Calculated properties

| Crystal | Space group | Case | Theory | Remark | Result |
|---|---|---|---|---|---|
| RuAl (CsCl-type) Σ9[1-10](221) STGB with Al on Ru sites | - | solute coverage of 3.75 nm⁻² | PBEsol + Landauer transport | the same calculation in r2SCAN missed its lab check on pure metals' clean boundaries; may not be converged | added area-specific resistance vs. the undoped boundary 0.957 fΩ m²; specific resistance 1.78 fΩ m²; average reflection probability R 71.0 %; G/A (Landauer) 0.3998 ×10¹⁵ S/m² |
| one Cr atom on free-standing pristine monolayer 1T-HfSe2 | - | - | RPBE on r²SCAN+rVV10 geometries | the same calculation in r2SCAN+rVV10 missed its lab check; may not be converged | energy at the penetration transition state, referenced to the free atom 0.47 eV |
| N-vacancy defect near the interface between Si3N4 and Si(111) | - | 2.2 Å deep in the a-Si3N4 layer measured from interface 2, bonded to 3 Si | HSE06 | one site in one model; this method missed its lab check; includes rebonding | mass-weighted distortion ΔQ (+1/-1) 12.3 amu^½ Å |
| H2PO4⁻-mediated Sn–O bond scission in the SnO2 model cluster Sn(OH)3-OSn(OH)3 in water | - | 3 additional explicit water molecules, 1 M etchant, pathway in which the metal first binds the incoming group | PBE0-D3(BJ)/SMD//B3LYP-D4 | this method missed its lab check; the change with temperature is unreliable; the metal has fewer neighbors than in many solids, so may react far more easily than its film; the metal may hold too few waters; ωB97M-V's barriers on metals are below measured ones; forms with a further bridge, which can be much lower, were left out | log10 of the reaction rate per bond in 1/s from the Eyring equation at 80 °C with 1 M etchant 7.0; log10 of the reaction rate per bond in 1/s from the Eyring equation at 160 °C with 1 M etchant 8.0 |
| rutile-structured TiO2 with Al-for-Ti and F-for-O substitutions (1 and 1, respectively, per 8-f.u. supercell) | - | most stable configuration found, (001)-oriented film, -2% in-plane biaxial strain, Cm symmetry, axes of the ideal rutile cell, a ≤ b, monodomain, fixed strain, 0 K | r²SCAN+rVV10 with PBEsol's Born charges and ε∞ | this method missed its lab check; undoped rutile TiO2 comes out much too soft | average static dielectric constant 86.2; static out-of-plane permittivity 97.8; static relative permittivity along the a axis 80.5; static relative permittivity along the b axis 80.5; static dielectric tensor component ε_cc 97.7 |
| reaction CHF2CH2(g) + e⁻ → C2H3F⁺(g) + F⁻(g) + e⁻ | - | parent molecule: 2,2-difluoroethyl radical | ωB97M-V//ωB97X-D3(BJ) | not checked against measurements | thermochemical threshold at 0 K 9.03 eV |
| 3-atom Ni cluster on α-cristobalite SiO2(101) at 4.9 F nm⁻² | - | energetically preferred 3D or upright adsorption geometry | r²SCAN+rVV10 | an atom lies within the surface | smallest Ni-Ni separation within the cluster 2.23 Å; minimum distance to surface F atoms 1.90 Å; overall charge state of the cluster from Bader charge analysis 0.57 e; total Hirshfeld spin moment of the cluster 2.0 μ_B; adhesion energy from a single-point free-cluster reference at the supported geometry (positive if bound) 1.65 eV |
| gas-phase dissociative ionization e⁻ + MoO2Cl(NEt2) → MoO2Cl + NEt2⁺ (rearranged) + 2 e⁻ | - | - | ωB97M-V//ωB97X-D3(BJ) | not checked against measurements | thermochemical threshold at 0 K 8.65 eV |
| t-phase Hf0.5Zr0.5O2 (P42/nmc) with 12.5% Ga (cation-site basis) and 3.12% compensating O vacancies (O-site basis) | - | fully relaxed, single Hf14Zr14Ga4O62 SQS | HSE06 | not checked against measurements; the tetragonal cell is distorted, and is tetragonal only on average | calculated E_g (counting any defect levels) 5.42 eV |
| indium gallium oxide (amorphous, 2 In per 1 Ga) | - | O atom (bonded to 2 In and 2 Ga; 3.65 Å from the defect) at an O vacancy holding two H (charge +2; as one H on metal and a hydroxyl; the missing O was bonded to 4 In; nearest metals In at 2.1 Å, In at 2.2 Å, In at 2.3 Å, In at 2.6 Å and In at 3.6 Å) | r2SCAN | not checked against measurements; a learned potential made the glass; without the cell's charged background, about 0.2 eV higher per unit of positive charge; with the core hole its sign may differ | O 1s XPS binding energy shift (initial-state approximation) referenced to the mean of all O sites in the defect-free film 0.41 eV; change in the atom's initial-state O 1s binding energy on introducing the defect 0.04 eV |
| gas-phase reaction Si(OtBu)4 + H2O → Si(OH)(OtBu)3 + tBuOH | - | - | transition-state theory on ωB97M-V//PBE0-D3(BJ) | not checked against measurements; the barrier from the reactants' complex may be much higher | log10 of the pseudo-first-order rate constant in s⁻¹ at 100 Pa of co-reactant and 200 °C -12.1; log10 of the pseudo-first-order rate constant in s⁻¹ at 100 Pa of co-reactant and 300 °C -9.6; log10 of the pseudo-first-order rate constant in s⁻¹ at 100 Pa of co-reactant and 400 °C -7.8 |
| isolated neutral Sc–Kr atom pair | - | positive sign corresponds to δ+ on Kr, lowest electronic state obtained | scalar-relativistic r²SCAN | - | dipole moment function μ(R) at R = 0.25 Å 0.38 D; dipole moment function μ(R) at R = 0.3 Å 2.73 D; dipole moment function μ(R) at R = 0.35 Å 1.60 D; dipole moment function μ(R) at R = 0.4 Å 0.22 D; dipole moment function μ(R) at R = 0.45 Å 0.32 D; dipole moment function μ(R) at R = 0.5 Å 0.66 D |
| adsorbed tantalum cluster of 3 atoms on clean α-Al2O3(0001) | - | energetically preferred 3D or upright adsorption geometry | r²SCAN+rVV10 | - | smallest Ta-Ta separation within the cluster 2.41 Å; minimum distance to surface O atoms 2.14 Å; overall charge state of the cluster from Bader charge analysis 0.89 e; total Hirshfeld spin moment of the cluster 3.0 μ_B; adhesion energy from a single-point free-cluster reference at the supported geometry (positive if bound) 7.68 eV |
| pristine Ru(0001) | - | reaction HfCp2Me2 → Hf(C5H5)Me2* + C5H5* (HfCp2Me2 = bis(cyclopentadienyl)dimethylhafnium), in-plane cell area 1.01 nm² | r²SCAN+rVV10 | - | lower bound on the imaginary frequency along the reaction coordinate at the transition state 94 cm⁻¹; zero-point energy difference between the transition state and the separated reactants -0.21 eV |
| clean Si(001)-2×1 with rebonded SB steps | - | reaction SiH3Cl(g) → SiH2Cl* + H* (dissociative adsorption) at two neighbouring rebonded atoms at a step's foot (bare Si and bare Si), 4.73 nm² cell | transition-state theory on r²SCAN+rVV10 | this method missed its lab check on barriers; the steps were kept buckled, though a level form with spins is lower in some methods | log10 of the reaction rate per free site in s⁻¹ from the gas at 1 Torr and 400 °C 4.3; log10 of the reaction rate per free site in s⁻¹ from the gas at 1 Torr and 600 °C 3.8; log10 of the reaction rate per free site in s⁻¹ from the gas at 1 Torr and 800 °C 3.6; log10 of the reaction rate per free site in s⁻¹ from the gas at 1 Torr and 1000 °C 3.4; common logarithm of the rate constant in s⁻¹ for the adsorbed reactant to cross the barrier at 400 °C 11.0; common logarithm of the rate constant in s⁻¹ for the adsorbed reactant to cross the barrier at 600 °C 11.2 |
| cleavage of the Si–N bond of the silicon nitride cluster model SiF3-N(SiH3)2 by HF in aqueous solution | - | associative attack at 1 molar etchant, with 3 more water molecules included explicitly | ωB97M-V/SMD//B3LYP-D4 | this method missed its lab check | relative electronic energy of the pre-reactive complex (separated reactants set to zero) -20.8 kJ mol⁻¹; electronic energy ΔE of transition state 1 (2 hydrogen transfers and Si–F bond formation) referenced to the free reactants -22.1 kJ mol⁻¹; ΔE_el (separated reactants → INT1 adduct) -67.2 kJ mol⁻¹; electronic energy ΔE of the second TS (transfer of H) measured from the separated reactants -36.3 kJ mol⁻¹; electronic energy change on forming the second intermediate (an adduct) from the isolated reactants -57.9 kJ mol⁻¹; ΔE_el(TS3, Si–O formation) vs. separated reactants -50.5 kJ mol⁻¹ |
| the gas-phase dissociative electron attachment e⁻ + TaO → Ta + O⁻ | - | - | ωB97M-V//ωB97X-D3(BJ) | not checked against measurements; unsure, as CCSD(T) disagrees; includes a large, rough spin-orbit shift; an atom's spin-orbit lowering may be too small | thermochemical threshold at 0 K 6.21 eV |
| monoclinic YAl3N4 | Cm, monoclinic | ruthenium substituting for yttrium (Ru_Y), ordered phase of the alloy | HSE06 | less sure for a partly filled d or f shell; the host's gap may be too narrow | E(2+/1+) - E_VBM 1.11 eV; E_CBM - E(2+/1+) 2.63 eV; E(1+/0) - E_VBM 2.14 eV; E_CBM - E(1+/0) 1.60 eV; E(0/1−) - E_VBM 3.13 eV; E_CBM - E(0/1−) 0.61 eV |
| bare Mo(110) | - | reaction InCp → In* + C5H5* (InCp = (cyclopentadienyl)indium), 1.12 nm² cell | r²SCAN+rVV10 | not checked against measurements | energy of the adsorbed products relative to the separated reactants -3.97 eV |
| baddeleyite-type hafnium oxide | - | hydrogen–hydrogen defect pair (H_i–H_i), lowest formation energy configuration for each q | HSE06 | the pair may not be bound; not checked against measurements | thermodynamic transition level ε(+2/0) relative to the valence band maximum at a hydrostatic volumetric strain of -1.5% 3.489 eV; thermodynamic transition level ε(+2/0) relative to the valence band maximum at a hydrostatic volumetric strain of +1.5% 3.462 eV; (+2/0) charge transition level above the VBM at -2% biaxial strain in the (001) plane 3.499 eV; (+2/0) charge transition level above the VBM at -1% strain under uniaxial stress along [100] 3.486 eV; (+2/0) charge transition level above the VBM at +1% strain under uniaxial stress along [100] 3.441 eV |
| indium gallium oxide (amorphous, 3 In per 1 Ga) | - | In atom (bonded to 6 O; 2.89 Å from the defect) at interstitial H (charge +1; as a hydroxyl; nearest metals In at 2.5 Å, In at 2.6 Å, In at 2.8 Å, In at 2.9 Å and In at 2.9 Å) | r2SCAN | not checked against measurements; a learned potential made the glass; without the cell's charged background, about 0.2 eV higher per unit of positive charge; with the core hole its sign may differ | In 1s XPS binding energy shift (initial-state approximation) referenced to the mean of all In sites in the defect-free film -0.07 eV; change in the atom's initial-state In 1s binding energy on introducing the defect 0.06 eV |
| monoclinic gallium oxide | - | phosphorus substituting for oxygen (P_O), three-coordinate oxygen site (two Ga_tet neighbors), defect charge -1, P relaxed off-center, electron–phonon scattering not included, 1 × 10²⁰ defects per cm³ | PBEsol (partly with r²SCAN force constants) + T-matrix and Boltzmann transport | the same calculation in r2SCAN missed its lab check on dopants that give free carriers; the defect's scattering is probably a little low | average phonon-defect scattering rate at 1.5 THz due to force-constant changes only 9.3 ns⁻¹; average phonon-defect scattering rate at 2 THz due to force-constant changes only 64 ns⁻¹; average phonon-defect scattering rate at 3 THz due to force-constant changes only 100 ns⁻¹; average phonon-defect scattering rate at 4 THz due to force-constant changes only 96 ns⁻¹; average phonon-defect scattering rate at 6 THz due to force-constant changes only 98 ns⁻¹ |
| gas-phase reaction TaMe5 + H2S → TaMe4(SH) + CH4 | - | - | transition-state theory on ωB97M(2)//PBE0-D3(BJ) | not checked against measurements; the barrier from the reactants' complex may be much higher | log10 of the pseudo-first-order rate constant in s⁻¹ at 100 Pa of co-reactant and 200 °C -1.1; log10 of the pseudo-first-order rate constant in s⁻¹ at 100 Pa of co-reactant and 300 °C -0.5; log10 of the pseudo-first-order rate constant in s⁻¹ at 100 Pa of co-reactant and 400 °C -0.1 |
| gaseous OsI4 | - | name: osmium tetraiodide | binary-encounter-Bethe (BEB) theory on Hartree-Fock orbitals with an ωB97M-V threshold | not checked against measurements; Hartree-Fock's electronic state may differ from DFT's | total ionization cross section at an incident electron energy of 70 eV 24.9 Å²; total ionization cross section at an incident electron energy of 100 eV 23.0 Å²; total ionization cross section at an incident electron energy of 200 eV 17.0 Å²; total ionization cross section at an incident electron energy of 500 eV 9.48 Å²; total ionization cross section at an incident electron energy of 1000 eV 5.62 Å² |